Calculated properties

α-cristobalite SiO₂(101) with 4.9 single Si-OH groups per nm², reaction CoCp(CO)2 → Co(C5H5)(CO)* + CO (neutral ligand's displacement), 1.63 nm² slab cell by r²SCAN+rVV10 (remark: not checked against measurements) => adsorption energy before reaction (negative if bound) -0.78 eV, reaction energy (from the separated reactants to the separated products) 1.45 eV, reaction energy (from the separated reactants to the separated products, at the best site found) 1.36 eV, reaction energy (from the separated reactants to the adsorbed products, before desorption) 1.11 eV, desorption energy of the gaseous product 0.34 eV
a-Si₃N₄ (NH₂ areal density = 4.3 nm⁻², NH areal density = 4.3 nm⁻²), etch step (*N)3Si(NH2) + HF(g) → (*N)2SiF(NH2) + *NH (HF breaking the Si-N back bond), at the Si atom initially coordinated to four N atoms at 1.73, 1.73, 1.79 and 1.79 Å, breaking the 1.79 Å bond, 1.16 nm² supercell by RPBE//r²SCAN+rVV10 (remark: not checked against measurements; one patch of a glass that a learned potential made; one site of one small amorphous model; the surface is metastable, as it has a lower form) => adsorption energy before reaction (negative if bound) -0.64 eV
chlorine-passivated Si₀.₅Ge₀.₅(100)-2×1 surface with a single Cl bonded to every dimer atom, etch step (*Si)2SiCl2 + Cl2(g) → (*Si)SiCl3 + *SiCl (Cl2 breaking the Si-Si back bond; once the site has reacted with 1 Cl2), attack on the 2.33 Å bond of Si, initial distances to Cl, Cl, Si and Si of 2.04, 2.06, 2.33 and 2.33 Å respectively, 1.22 nm² slab cell by HSE06-D3(BJ)//r²SCAN+rVV10 (remark: not checked against measurements; includes the strain of a crowded layer; one random arrangement of the alloy) => adsorption energy before reaction (negative if bound) -0.21 eV, reaction energy (from the separated reactants to the product) -2.60 eV
hydrogen-terminated silicon (110) with one Si-H bond per top-layer atom, etch step (*Si)(*SiH)2SiI + HI(g) → (*SiH)2SiI2 + *SiH (HI breaking the Si-Si back bond), periodic slab with a lateral area of 1.25 nm² by RPBE//r²SCAN+rVV10 (remark: not checked against measurements) => adsorption energy before reaction (negative if bound) 0.08 eV, reaction energy (from the separated reactants to the product) 0.13 eV
Cl-terminated Ge(001)-(2×1), reaction BH3(g) + Cl* → BH2* + HCl(g) (exchange with a surface group; the two bonds swap partners) at a surface Ge atom, 2.56 nm² slab cell by rev-vdW-DF2//r²SCAN+rVV10 (remark: not checked against measurements) => adsorption energy before reaction (negative if bound) -0.45 eV, reaction energy (from the separated reactants to the separated products) 0.10 eV
unpassivated InP(110) surface, etch step *In + *PH2 + HF(g) → *In-F + PH3(g) (HF turning PH2 into PH3; once the site has reacted with 2 HF), periodic slab with a lateral area of 1.47 nm² by RPBE//r²SCAN+rVV10 (remark: not checked against measurements) => adsorption energy before reaction (negative if bound) -0.42 eV, reaction energy (from the separated reactants to the separated products) 0.17 eV, reaction energy (from the separated reactants to the adsorbed products, before desorption) -0.40 eV
monoclinic HfO₂(1̄11) ALD starting surface with 2.3 terminal hydroxyls and 2.3 bridging hydroxyls (OH) per nm², reaction O-H* + VOCl3 → O-VOCl2* + HCl (first ligand exchange), 1.31 nm² slab cell by RPBE//r²SCAN+rVV10 (remark: not checked against measurements) => adsorption energy before reaction (negative if bound) -0.01 eV, reaction energy (from the separated reactants to the separated products) 0.36 eV, reaction energy (from the separated reactants to the separated products, at the best site found) -0.50 eV
otherwise H-terminated 4H-SiC(112̄0), reaction H(g) + CH3* → CH4(g) (abstraction by a radical) at a surface Si atom, neighbouring C atom carrying H, lateral cell area 1.07 nm² by HSE06-D3(BJ)//r²SCAN+rVV10 with a ωB97M-V cluster correction (remark: not checked against measurements) => adsorption energy before reaction (negative if bound) 0.03 eV, reaction energy (from the separated reactants to the separated products) -0.78 eV, reaction energy (from the separated reactants to the adsorbed products, before desorption) -0.92 eV, desorption energy of the gaseous product 0.14 eV
β-ZrF4(-111), ligand transfer F* + Al(C2H5)3 → C2H5* + AlF(C2H5)2, which hands C2H5 to a top Zr atom (originally bonded to 6 F), 1.80 nm² cell by r²SCAN+rVV10 (remark: not checked against measurements) => adsorption energy before reaction (negative if bound) -1.10 eV, reaction energy (from the separated reactants to the separated products) 0.10 eV, reaction energy (from the separated reactants to the adsorbed products, before desorption) -0.92 eV, desorption energy of the gaseous product 1.02 eV
pristine monoclinic ZrO₂(001), etch step CF4(g) → CF3 (on 1 O and 1 Zr) + F (on 2 Zr) (CF4 breaking its C-F bond), periodic slab with a lateral area of 1.07 nm² by rev-vdW-DF2//r²SCAN+rVV10 (remark: not checked against measurements; the surface is metastable, as it has a lower form) => adsorption energy before reaction (negative if bound) -0.23 eV, reaction energy (from the separated reactants to the product) -2.83 eV